DFT results

r2SCAN, of the electrons alone, at long wavelengths predicts that As1 Ga1 Mg1 Te1 in Pca2$_1$ has a n$_{max}$ − n$_{min}$ of 0.119 and a refractive index n of 2.770.
r2SCANh, of the electrons alone, at long wavelengths predicts that O8 Ti3 Zn2 in P31c has a n$_{max}$ − n$_{min}$ of 0.321 and a refractive index n of 2.178.
HSE06, on the structure from r2SCAN+U, of the electrons alone, at long wavelengths gives Na14Cu7Ti5Sn2O28 in P-1 a n$_{max}$ − n$_{min}$ of 0.405 and a refractive index n of 1.971.
r2SCAN, of the electrons alone, at long wavelengths predicts that Li2CaSn2Te4 in R-3m has a n$_{max}$ − n$_{min}$ of 0.369 and a refractive index n of 3.227.
PBEsol+U, of the electrons alone, at long wavelengths gives Mn1 O4 Sr2 in I4/mmm a n$_{max}$ − n$_{min}$ of 0.250 and a refractive index n of 2.504.
r2SCAN, of the electrons alone, at long wavelengths gives S1 Se1 W1 in P31m a n$_{max}$ − n$_{min}$ of 1.285 and a refractive index n of 3.724.
r2SCAN, of the electrons alone, at long wavelengths predicts that O8 P2 Rb3 Sc1 in P$\bar{3}$m1 has a n$_{max}$ − n$_{min}$ of 0.052 and a refractive index n of 1.672.
HSE06, on the structure from r2SCAN+U, of the electrons alone, at long wavelengths predicts that Cu2 Mn1 O8 Ti2 in C2 has a n$_{max}$ − n$_{min}$ of 0.289 and a refractive index n of 2.305.
r2SCAN+U, of the electrons alone, at long wavelengths gives O3 W1 in I4$_1$md a n$_{max}$ − n$_{min}$ of 0.086 and a refractive index n of 2.067. Experiment gives O3 W1 (P21/c) a size of the birefringence of 0.42 (single crystal, 298 K, maximum birefringence, modified Chaulnes method) and a refractive index of 2.3.
r2SCAN, of the electrons alone, at long wavelengths predicts that Hf2TiO6 in Pbcn has a n$_{max}$ − n$_{min}$ of 0.097 and a refractive index n of 2.244.
HSE06, of the electrons alone, at long wavelengths predicts that LiSc(OCN)$_2$(OH)$_2$ in Cm has a n$_{max}$ − n$_{min}$ of 0.197 and a refractive index n of 1.584.
r2SCAN, of the electrons alone, at long wavelengths gives fergusonite YNbO4 in C2/c a n$_{max}$ − n$_{min}$ of 0.112 and a refractive index n of 2.114.